formula & space group & theory & enthalpy of formation [eV atom⁻¹] \\
\hline
tetragonal Ba2IrH4 & I4/mmm & r²SCAN & -0.7 \\
orthorhombic TbAgPo2 & P2_12_12_1 & r²SCAN & -0.8 \\
trigonal ThO(OH)Cl & P3m1 & HSE06 & -2.6 \\
orthorhombic Be3AsP & I2_12_12_1 & r²SCAN+rVV10 & -0.2 \\
trigonal Sr2(BH4)I3 & P3m1 & LDA & -1.0 \\
rhombohedral K3AuSe2 & R-3c & r²SCAN+rVV10 & -1.1 \\
Li3VO4 & I-42m & r²SCAN & -2.5 \\
CsICl & I4/mmm & r²SCAN+rVV10 & -1.6 \\
rhombohedral LiSr3TaO6 & R-3c & r²SCAN & -3.1 \\
NaBaP & P4/nmm & r²SCAN+rVV10 & -1.0 \\
rhombohedral Ba2NbSbO6 & R3 & r²SCAN+rVV10 & -2.7 \\
tetragonal Zr2ZnGa5 & I4/mmm & r²SCAN & -0.5 \\
tetragonal NaHgI & P4/nmm & r²SCAN+rVV10 & -0.9 \\
triclinic Li3CaTaO5 & P1 & r²SCAN & -2.8 \\
tetragonal CsRh2As2 & I4/mmm & r²SCAN+rVV10 & -0.7 \\
HfZr2I2Br4 & Cm & rev-vdW-DF2 & -1.1 \\
filled skutterudite ThPt4Ge12 & - & r²SCAN & -0.4 \\
hexagonal SrCaNi2P2 & P-6m2 & r²SCAN & -1.0 \\
orthorhombic CsAu3 & Cmcm & r²SCAN & -0.3 \\
CuSi4P3 & Pmm2 & r²SCAN & -0.2 \\
SnTaS2 & P-6m2 & r²SCAN+rVV10 & -1.0 \\
cubic LiLuC & F-43m & r²SCAN+D4 & -0.3 \\
TiTaMo3S10 & Cm & r²SCAN & -1.1 \\
rhombohedral Bi2CdTe4 & R-3m & r²SCAN+rVV10 & -0.3 \\